Computed values

zeta-V2O5; DFT-r2SCAN; mean Bader atomic volume of vanadium: 6.7 Å3; mean Bader atomic volume of oxygen: 14.3 Å3
Mn5SnO8 [P1]; r2SCAN+U; mean Bader atomic volume of manganese: 9.4 Å3; mean Bader atomic volume of tin: 13.4 Å3; mean Bader atomic volume of oxygen: 13.2 Å3
Sr2MgPd4In3 [P-4m2]; DFT-r2SCAN; mean Bader atomic volume of strontium: 20.2 Å3; mean Bader atomic volume of magnesium: 8.2 Å3; mean Bader atomic volume of palladium: 28.5 Å3; mean Bader atomic volume of indium: 23.4 Å3
FeNi2Zn [Pmmm]; DFT-r2SCAN; mean Bader atomic volume of iron: 10.7 Å3; mean Bader atomic volume of nickel: 12.0 Å3; mean Bader atomic volume of zinc: 11.2 Å3
Tl4VF7 [C2/m]; r2SCAN+U; mean Bader atomic volume of thallium: 30.2 Å3; mean Bader atomic volume of vanadium: 7.7 Å3; mean Bader atomic volume of fluorine: 14.7 Å3
AgNiTc2O8 [C2/m]; r2SCAN+U; mean Bader atomic volume of silver: 17.8 Å3; mean Bader atomic volume of nickel: 8.7 Å3; mean Bader atomic volume of technetium: 11.7 Å3; mean Bader atomic volume of oxygen: 15.3 Å3
AgNiF6 [P21/c]; r2SCAN+U; mean Bader atomic volume of silver: 12.3 Å3; mean Bader atomic volume of nickel: 7.0 Å3; mean Bader atomic volume of fluorine: 13.2 Å3
RbGdTe4 [P4/nbm]; r2SCAN+rVV10; mean Bader atomic volume of rubidium: 29.8 Å3; mean Bader atomic volume of gadolinium: 18.6 Å3; mean Bader atomic volume of tellurium: 40.9 Å3
Ca2Sn2As3 [C2/m]; r2SCAN+rVV10; mean Bader atomic volume of calcium: 15.0 Å3; mean Bader atomic volume of tin: 26.9 Å3; mean Bader atomic volume of arsenic: 35.4 Å3
Pd2Cu2Ag2Au [C2/m]; DFT-r2SCAN; mean Bader atomic volume of palladium: 15.9 Å3; mean Bader atomic volume of copper: 11.9 Å3; mean Bader atomic volume of silver: 15.4 Å3; mean Bader atomic volume of gold: 18.7 Å3
PdAg4Au5 [P-1]; DFT-r2SCAN; mean Bader atomic volume of palladium: 16.4 Å3; mean Bader atomic volume of silver: 15.8 Å3; mean Bader atomic volume of gold: 18.3 Å3
scheelite DyVO4; DFT-r2SCAN; mean Bader atomic volume of dysprosium: 12.8 Å3; mean Bader atomic volume of vanadium: 6.9 Å3; mean Bader atomic volume of oxygen: 12.7 Å3
Ba2CePaS6 [P21/c]; r2SCAN+rVV10; mean Bader atomic volume of barium: 27.6 Å3; mean Bader atomic volume of cerium: 20.1 Å3; mean Bader atomic volume of protactinium: 18.4 Å3; mean Bader atomic volume of sulfur: 32.2 Å3
PdAuZnIn [F-43m]; DFT-r2SCAN; mean Bader atomic volume of palladium: 18.1 Å3; mean Bader atomic volume of gold: 20.8 Å3; mean Bader atomic volume of zinc: 12.4 Å3; mean Bader atomic volume of indium: 15.3 Å3
Tl2Mg3Cl8 [C2/m]; r2SCAN+rVV10; mean Bader atomic volume of thallium: 32.8 Å3; mean Bader atomic volume of magnesium: 5.5 Å3; mean Bader atomic volume of chlorine: 31.5 Å3
Rb2MgPaSe4 [P2/m]; r2SCAN+rVV10; mean Bader atomic volume of rubidium: 28.1 Å3; mean Bader atomic volume of magnesium: 6.7 Å3; mean Bader atomic volume of protactinium: 21.5 Å3; mean Bader atomic volume of selenium: 38.3 Å3